First-principles data

Formula  Space group  Case  Functional  Remark  Result
Al₄Fe₇Sn  #164  -  OFR2  -  density of states within about 0.4 eV of the Fermi level 0.726 states/eV per atom; spin polarisation near the Fermi level -24.57 %; largest spin moment on one atom 2.313 μB
HfNi6Ge6  P6/mmm  +1.5% biaxial strain in the (0001) plane  HSE12s+SOC  -  density of states within about 0.4 eV of the Fermi level 0.405 states/eV per atom
FeIrTiZn  #216  parallel spin alignment  hybrid DFT (HSE06)  -  density of states within about 0.4 eV of the Fermi level 0.602 states/eV per atom; spin polarisation near the Fermi level -40.73 %; largest spin moment on one atom 2.884 μB
TaNb  P4/mmm  -  r2SCAN+SOC  -  density of states within about 0.4 eV of the Fermi level 1.372 states/eV per atom; energy relative to the Fd-3m order -0.069 meV/atom
Ge₃HgPb₂Te₆  #12  cell parameters taken from Pb₂Sn₃HgTe₆  hybrid DFT (HSE06)  -  density of states within about 0.4 eV of the Fermi level 0.297 states/eV per atom
TiNbSe4  C2/m  -  BEEF-vdW  doubtful: the average over energy may be far from the value at the Fermi level itself, and can even change the other way  density of states within about 0.4 eV of the Fermi level 0.482 states/eV per atom
AlO₃Ti  #62  (001) biaxial strain, ε = +1.5%  DFT (r2SCAN)  -  density of states within about 0.4 eV of the Fermi level 0.229 states/eV per atom; spin polarisation near the Fermi level 99.92 %; largest spin moment on one atom 0.926 μB; energy relative to the unstrained cell 6.026 meV/atom; mean in-plane stress, positive in tension 7.336 GPa
CCr₂PtW  #123  (001) biaxial strain, ε = +0.5%  r2SCAN+rVV10  -  density of states within about 0.4 eV of the Fermi level 0.675 states/eV per atom; largest spin moment on one atom 1.877 μB; energy relative to the unstrained cell 1.053 meV/atom; mean in-plane stress, positive in tension 2.593 GPa
CuO₆SrTe  #162  -  DFT (r2SCAN)  -  density of states within about 0.4 eV of the Fermi level 0.286 states/eV per atom; spin polarisation near the Fermi level 51.13 %; largest spin moment on one atom 0.209 μB; energy relative to the P312 order 274.9 meV/atom
Sr2Ni2SnSi3  Cm  -1.5% uniaxial strain along [100]  HISS  -  density of states within about 0.4 eV of the Fermi level 0.289 states/eV per atom; energy relative to the unstrained cell 1.647 meV/atom; uniaxial stress, positive in tension -1.814 GPa
Co₂Ir₉Rh  #123  -  v2-sregTM  -  density of states within about 0.4 eV of the Fermi level 1.264 states/eV per atom
Au₂Ba  #74  cell parameters taken from BaHg₂  DFT-PBEsol  -  density of states within about 0.4 eV of the Fermi level 0.342 states/eV per atom